CuAsS2 (space group Pna21); DFT (r2SCAN); copper 3d occupation number per atom: 9.7; centre of gravity of the occupied Cu 3d states with respect to the top of the valence band: -2.19 eV; arsenic 4s occupation number per atom: 1.8; centre of gravity of the occupied As 4s states with respect to the top of the valence band: -10.91 eV; arsenic 4p occupation number per atom: 2.7; sulfur 3p occupation number per atom: 4.6
Fe₂Ag₂Sr₃O₅S₂ (space group I4/mmm); DFT (r2SCAN); silver 4d occupation number per atom: 9.8; centre of gravity of the occupied Ag 4d states with respect to the top of the valence band: -3.60 eV; iron 3d occupation number per atom: 5.8; centre of gravity of the occupied Fe 3d states with respect to the top of the valence band: -4.06 eV; oxygen 2p occupation number per atom: 5.2; centre of gravity of the occupied O 2p states with respect to the top of the valence band: -2.96 eV
RbClF2 (space group P63/mmc); DFT (r2SCAN); rubidium 4p occupation number per atom: 6.0; centre of gravity of the occupied Rb 4p states with respect to the top of the valence band: -7.94 eV; chlorine 3p occupation number per atom: 4.6; centre of gravity of the occupied Cl 3p states with respect to the top of the valence band: -1.63 eV; fluorine 2p occupation number per atom: 5.5; centre of gravity of the occupied F 2p states with respect to the top of the valence band: -2.59 eV
Rb₂Ga₂O₇H₆ (space group Aea2); DFT (r2SCAN); oxygen 2p occupation number per atom: 5.0; centre of gravity of the occupied O 2p states with respect to the top of the valence band: -1.87 eV; hydrogen 1s occupation number per atom: 0.3; centre of gravity of the occupied H 1s states with respect to the top of the valence band: -5.02 eV
Pd₈Cu₂Al intermetallic (space group C2/m); DFT (r2SCAN); palladium 4d occupation number per atom: 9.4; DOS-weighted average of E − EF over occupied Pd 4d states: -2.66 eV; copper 3d occupation number per atom: 9.8; DOS-weighted average of E − EF over occupied Cu 3d states: -2.05 eV; aluminum 3p occupation number per atom: 1.9; DOS-weighted average of E − EF over occupied Al 3p states: -3.91 eV
gold chromium sulfide AuCr₂S₄ (space group Fd3̄m); DFT (r2SCAN); gold 5d occupation number per atom: 9.4; DOS-weighted average of E − EF over occupied Au 5d states: -3.79 eV; chromium 3d occupation number per atom: 4.7; DOS-weighted average of E − EF over occupied Cr 3d states: -2.26 eV; sulfur 3p occupation number per atom: 4.6; DOS-weighted average of E − EF over occupied S 3p states: -3.43 eV
Sc5GaAl4 (space group P4/mmm); DFT (r2SCAN); scandium 3d occupation number per atom: 2.0; DOS-weighted average of E − EF over occupied Sc 3d states: -1.94 eV; gallium 4s occupation number per atom: 1.2; DOS-weighted average of E − EF over occupied Ga 4s states: -6.85 eV; gallium 4p occupation number per atom: 2.4; DOS-weighted average of E − EF over occupied Ga 4p states: -2.76 eV
CsK₂GaBi₂ intermetallic (space group Ibam); r2SCAN+rVV10; gallium 4p occupation number per atom: 2.0; bismuth 6s occupation number per atom: 1.7; centre of gravity of the occupied Bi 6s states with respect to the top of the valence band: -10.11 eV; bismuth 6p occupation number per atom: 4.1; centre of gravity of the occupied Bi 6p states with respect to the top of the valence band: -1.21 eV